GGA-PBEsol gives a neutral Ir antisite on the Pt site (Ir_Pt) (next to 6 Ir, 2 Pt and 4 Ti) in Ti₂Ir₃Pt₃ (space group Pmmm, #47) (pure-element reservoirs, 32-atom supercell) an energy of formation of 0.1 eV.
GGA-PBEsol gives Cs2NaVI6 (space group P-3m1) a DOS within ~0.4 eV of EF of 0.408 states/eV per atom, a spin polarisation near the Fermi level of 98.48 % and a largest atomic spin magnetic moment of 1.996 μ_B.
GGA-PBEsol predicts that YTiIr₂Al (space group I4̄m2, #119) has a DOS within ~0.2 eV of EF of 0.752 states/eV per atom, a Hill shear modulus of 27.76 GPa, a Hill-averaged Young's modulus of 78.59 GPa, a C11 of 174.2 GPa, a C12 of 137.7 GPa and a C13 of 137.6 GPa.
optB88-vdW predicts that a neutral missing Ni atom (v_Ni) (site 2 of 2) in RuNi₃Si₈ (space group Fmmm, #69) (pure-element reservoirs, 24-atom supercell) (remark: doubtful: it includes the strain energy of another functional's geometry) has an energy of formation of 1.8 eV.
MACE-MPA-0 (machine-learned potential) predicts that an Ag₆Al(112̄0) slab (space group R3̄, #148) (film thickness 3.8 Å) has a surface formation energy of 0.8 J m⁻².
GGA-PBEsol gives Mg at the Na position (Mg_Na) in K₂NaInBr₄ (space group P2/m, #10) (substituted fraction x = 1/4) (remark: doubtful: the moment doesn't fit the electron count, so bands are partly filled on this k-mesh) a cell spin magnetic moment of 0.666 μ_B and a largest atomic spin magnetic moment of 0.044 μ_B.
DFT-LDA gives Cl at the S position (Cl_S) in Ag₃VSSe₃ (space group R3m, #160) (substituted fraction x = 1/4) (remark: doubtful: it includes the strain energy of another functional's geometry) a substitutional energy of 0.3 eV.
r²SCAN gives the (0001) surface of Fe9PtPd2 (space group P-3m1) (6.4 Å film) (remark: doubtful) a spin polarisation near the Fermi level of -83.97 %.
TM gives Ti at the Sc position (Ti_Sc) in MgScCrS₄ (space group Imma, #74) (substituted fraction x = 1/4) (remark: doubtful: it includes the strain energy of another functional's geometry) a substitutional energy of 1.6 eV.
GGA-PBEsol gives B at the Si position (B_Si) (site 1 of 4) in Ge₂Si₂C (space group Imm2, #44) (substituted fraction x = 1/20) (remark: doubtful: it relaxed to a cell whose proportions differ from the given one's by over 8%) a substitutional energy of -0.5 eV.
GGA-PBEsol gives a Tl₂TiCl₂Br₄(110) slab (space group C2/m, #12) (film thickness 11.5 Å) an electron affinity of 5.0 eV.
r2SCAN+rVV10 gives a neutral Pb antisite on the Ca site (Pb_Ca) in a sheet of Ca₂PbBr₆ (27-atom host supercell) an electron affinity of 3.4 eV.
GGA-PBEsol predicts that a scheelite EuVO₄(001) slab (film thickness 11.3 Å) has a calculated electronic band gap of 0.0 eV.
r²SCAN predicts that a La₃CoAl₃Si₂(101̄0) slab (space group P6̄2m, #189) (film thickness 18.4 Å) has an electron work function of 2.6 eV.
HSE predicts that Ga at the Al position (Ga_Al) in YZn₂Al₂ (space group I4/mmm, #139) (substituted fraction x = 1/10) has a DOS within ~0.4 eV of EF of 0.221 states/eV per atom.
r²SCAN predicts that a neutral missing Si atom (v_Si) in Ti₃SiGe₂ (space group P6₃/mmc, #194) (36-atom host supercell) has a DOS within ~0.4 eV of EF of 0.433 states/eV per atom.